Simulation summary

r²SCAN run on BaPb3Te4 in Cmmm finished: crystallographic density Dx = 7.080 g/cm3, mean NN distance = 3.295 Å, lattice parameter a = 9.453 Å, unit-cell parameter b = 13.35 Å, unit-cell parameter c = 4.718 Å, mean Te-site bond distance (CN = 6) = 3.340 Å
r²SCAN run on Bi2AsSeS in C2/m finished: crystallographic density Dx = 7.228 g/cm3, mean NN distance = 2.605 Å, lattice parameter a = 11.07 Å, unit-cell parameter b = 4.126 Å, unit-cell parameter c = 13.16 Å, conventional unit-cell parameter β = 112.7 degrees
r²SCAN run on ScPS2Se2 in C2 finished: crystallographic density Dx = 3.271 g/cm3, mean NN distance = 2.174 Å, lattice parameter a = 8.092 Å, unit-cell parameter b = 7.659 Å, unit-cell parameter c = 6.300 Å, conventional unit-cell parameter β = 129.2 degrees
r²SCAN run on Cs4BeAs2 in R-3m finished: crystallographic density Dx = 3.768 g/cm3, mean NN distance = 2.986 Å, lattice parameter a = 6.212 Å, unit-cell parameter c = 27.31 Å, average distance from the As site to its first coordination shell = 2.074 Å
HSE06 run on MnHfF6 in Fm-3m finished: crystallographic density Dx = 4.120 g/cm3, mean NN distance = 2.017 Å, lattice parameter a = 8.243 Å, mean Hf-site bond distance (CN = 6) = 2.003 Å [experiment: density = 4.25 g/cm³ (X-ray density, X-ray powder diffraction)]
r²SCAN run on PbGeSi3 in R3m finished: crystallographic density Dx = 5.009 g/cm3, mean NN distance = 2.427 Å, lattice parameter a = 4.070 Å, unit-cell parameter c = 50.47 Å, mean Pb-site bond distance (CN = 4) = 2.618 Å
r²SCAN run on In6As5Sb in P-4m2 finished: crystallographic density Dx = 5.544 g/cm3, mean NN distance = 2.668 Å, lattice parameter a = 4.378 Å, unit-cell parameter c = 18.52 Å, mean In-site bond distance (CN = 4) = 2.679 Å
r²SCAN run on YAu2Al3 in P6/mmm finished: crystallographic density Dx = 8.409 g/cm3, mean NN distance = 2.742 Å, lattice parameter a = 5.492 Å, unit-cell parameter c = 4.263 Å, mean Au-site bond distance (CN = 6) = 2.656 Å
r²SCAN run on CoAg2SnTe4 in I-42m (remark: not the ground state) finished: crystallographic density Dx = 5.964 g/cm3, mean NN distance = 2.666 Å, lattice parameter a = 6.227 Å, unit-cell parameter c = 12.98 Å, mean Co-site bond distance (CN = 4) = 2.594 Å
r²SCAN run on TiGe in P4/mmm finished: crystallographic density Dx = 5.787 g/cm3, mean NN distance = 2.827 Å, lattice parameter a = 2.899 Å, unit-cell parameter c = 12.34 Å, mean Ge-site bond distance (CN = 12) = 2.930 Å [experiment: TiGe (orthorhombic, Pmm2): density = 5.86 g/cm³]
HSE06 run on LuInS2 in P63/mmc finished: crystallographic density Dx = 5.928 g/cm3, mean NN distance = 2.823 Å, lattice parameter a = 3.896 Å, unit-cell parameter c = 15.08 Å, mean Lu-site bond distance (CN = 6) = 2.696 Å
r²SCAN run on SrRhP in P-6m2 finished: crystallographic density Dx = 5.707 g/cm3, mean NN distance = 2.636 Å, lattice parameter a = 4.017 Å, unit-cell parameter c = 4.611 Å, mean Rh-site bond distance (CN = 3) = 2.319 Å
r²SCAN run on CsK2Br3 in I4/mmm finished: crystallographic density Dx = 3.035 g/cm3, mean NN distance = 3.324 Å, lattice parameter a = 4.900 Å, unit-cell parameter c = 20.54 Å, minimum distance from K to any other atom = 3.257 Å
PBEsol run on NaFeSe3 in R-3 finished: crystallographic density Dx = 5.040 g/cm3, mean NN distance = 2.478 Å, lattice parameter a = 6.645 Å, unit-cell parameter c = 16.32 Å, mean Se-site bond distance (CN = 2) = 2.381 Å
r²SCAN run on CoNi2Pd in R-3m finished: crystallographic density Dx = 9.904 g/cm3, mean NN distance = 2.479 Å, lattice parameter a = 2.571 Å, unit-cell parameter c = 24.84 Å, mean Pd-site bond distance (CN = 12) = 2.610 Å
r²SCAN run on HfZr2Pt3In3 in Amm2 finished: crystallographic density Dx = 12.24 g/cm3, mean NN distance = 2.785 Å, lattice parameter a = 3.649 Å, unit-cell parameter b = 12.86 Å, unit-cell parameter c = 7.464 Å, mean In-site bond distance (CN = 4) = 2.730 Å